First-principles data

When ordered Hg0.5Zn0.5Se (No. 186) is calculated with PBE0, the calculated Eg^dir is 1.103 eV.